- amorphous InGaZnO4, Ga atom (bonded to 4 O; 3.02 Å from the defect) at interstitial H (charge +1; as a hydroxyl; nearest metals Ga at 2.4 Å, Ga at 2.5 Å, Zn at 2.7 Å, Ga at 3.0 Å and Ga at 3.1 Å): r2SCAN (remark: such values missed their lab check; a learned potential made the glass) quadrupole coupling C_Q of ⁷¹Ga 9.7 MHz, field-gradient asymmetry η 0.77
- gaseous GaI3, name: gallium triiodide: CCSD(T)//ωB97X-D3(BJ) (remark: not checked against measurements; probably a little low, as the bonds to iodine come out too short) vertical electron affinity 0.85 eV, anion vertical detachment energy 2.94 eV
- fluorinated bixbyite In2O3(111) with 3.4 F/nm², reaction In* + F* + CH3OH(g) → In(OCH3)* + HF(g) at a top In atom (originally bonded to 3 O and 3 F), lateral cell area of 1.78 nm²: rev-vdW-DF2//r²SCAN+rVV10 (remark: not checked against measurements) reaction energy of the ligand's uptake -0.02 eV
- silicon (Si) (#227), fully relaxed (111)[11-2] shear deformation: r2SCAN shortest Si-Si distance (among the unstrained crystal's neighbours, at the highest stress) 2.33 Å, longest Si-Si distance (among the unstrained crystal's neighbours, at the highest stress) 2.42 Å
- Y2Si2O7 in the amorphous state, reaction Y-O + H2O → Y-OH + H-O of one molecule with one Y-O bond, at one 2.26 Å bond picked for a low product, with the attacked Y bonded to 8 O, and the leaving O to 1 Si and 2 Y at angles of 98° and 141° to the bond: r²SCAN+rVV10 (remark: not checked against measurements; a learned potential made the glass; other bonds change too; the search is unsure in glasses with a metal) energy of the molecule beside the bond before it reacts (relative to the free gas and the empty glass) -1.74 eV
- free-standing α-Al2O3(11-20) slab (corundum, R-3c) with 8 cation layers, indices defined for lattice constants 4.8, 4.8, 13.0 Å, nothing adsorbed: r²SCAN+rVV10 (remark: not checked against measurements) mean bond length of O bound to 2 cations (at the surface) 1.73 Å, mean Bader charge of O bound to 2 cations (at the surface) -1.62 e, mean bond length of O bound to 3 cations (at the surface) 1.84 Å, mean Bader charge of O bound to 3 cations (at the surface) -1.65 e, mean bond length of O bound to 4 cations (at the surface) 1.96 Å, mean Bader charge of O bound to 4 cations (at the surface) -1.68 e
- aqueous-phase scission of the silicon–nitrogen bond in Si(CH3)3-NHSiH3 (a molecular model for SiCN) by the OH⁻ ion, associative attack at 1 molar etchant, with 3 more water molecules included explicitly: PBE0-D3(BJ)/SMD//B3LYP-D4 (remark: this method missed its lab check) Gibbs energy of the reactant complex relative to the separated reactants (25 °C) 25.2 kJ/mol, Gibbs energy of the first transition state relative to the separated reactants (Si-O forms, 25 °C) 87.6 kJ/mol, Gibbs energy of the intermediate relative to the separated reactants (adduct, 25 °C) 83.5 kJ/mol, Gibbs energy of the second transition state relative to the separated reactants (Si-N breaks and H transfer, 25 °C) 96.9 kJ/mol, Gibbs energy of the product complex relative to the separated reactants (25 °C) -12.0 kJ/mol
- reaction ScHCp2* → ScCp2* + H* on Al/Sc-terminated Al3Sc(111): r²SCAN+rVV10//rev-vdW-DF2 (remark: the same calculation in rev-vdW-DF2 missed its lab check) activation barrier from the adsorbed reactant 0.16 eV
- gas-phase reaction TaBr5 + H2S → TaBr4(SH) + HBr: ωB97M(2)//PBE0-D3(BJ) (remark: not checked against measurements; the barrier from the reactants' complex may be much higher) activation enthalpy at 298 K (one step, from separated reactants) 26.1 kJ/mol
- LaF3 (0001), reaction La(OiPr)2* + F* → La vacancy + LaF(OiPr)2(g) at a top La atom (originally bonded to 9 F), lateral cell area of 1.33 nm²: HSE06-D3(BJ)//r²SCAN+rVV10 (remark: not checked against measurements) desorption energy of the etch product 6.49 eV
- clean C54-TiSi2(001), reaction AcOH → OAc* + H* (by O-H scission, with further changes of bonds; AcOH = acetic acid), supercell area 1.57 nm², p_gas = 10 Pa: transition-state theory on rev-vdW-DF2//r²SCAN+rVV10 (remark: this method missed its lab check on sticking probabilities; its electronic state is in doubt; other bonds change too; the slab has a lower form) log10 of the reverse rate constant in s⁻¹ (250 °C) 0.7, log10 of the reaction probability per collision (250 °C) 0.0
- amorphous In-Ga oxide (In:Ga = 1:1), O atom (bonded to 3 In and 1 Ga; 3.84 Å from the defect) at an O vacancy (charge +2; the missing O was bonded to 3 In and 1 Ga; nearest metals In at 2.2 Å, Ga at 2.3 Å, In at 2.5 Å, In at 2.6 Å and Ga at 3.8 Å): r2SCAN (remark: not checked against measurements; a learned potential made the glass; without the cell's charged background, about 0.2 eV higher per unit of positive charge; with the core hole its sign may differ) initial-state O 1s binding-energy shift (relative to its element's mean in the defect-free film) 1.04 eV, initial-state O 1s binding-energy shift (relative to the same atom without the defect) 0.19 eV